First-principles data

Crystal; Case; Method; Remark; Result
α-cristobalite SiO2(101) surface with 4.9 single silanol groups per nm²; "Si atom (in C3H9O3Si; bonded to 3 O, and to O of the surface) of the adsorbed product of the step O-H* + SiPh(OMe)3 → O-Si(OMe)3* + C6H6, coverage 0.61 × 10¹⁴ cm⁻²"; r²SCAN ΔSCF on r²SCAN+rVV10 geometries; "not checked against measurements; the product may have lower forms"; "core-level Si 2p3/2 binding-energy shift (relative to Si bonded to 3 O and C in gaseous SiPh(OMe)3) 1.36 eV; initial-state part of the Si 2p3/2 shift (relative to Si bonded to 3 O and C in gaseous SiPh(OMe)3) 1.62 eV; final-state (screening) part of the Si 2p3/2 shift (relative to Si bonded to 3 O and C in gaseous SiPh(OMe)3) -0.26 eV"
hydroxyl-terminated alpha-Al2O3(1-102) with 4.1 terminal and 4.1 bridging OH groups per square nanometer; "Si atom (in C3H9Si; bonded to 3 C, and to O of the surface) of the adsorbed product of the step O-H* + SiMe3(NMe2) → O-SiMe3* + HNMe2, coverage 0.82 × 10¹⁴ cm⁻²"; HSE06 ΔSCF on r²SCAN+rVV10 geometries; "not checked against measurements; the product may have lower forms"; core-level Si 2p3/2 binding-energy shift (relative to Si bonded to N and 3 C in gaseous SiMe3(NMe2)) -0.73 eV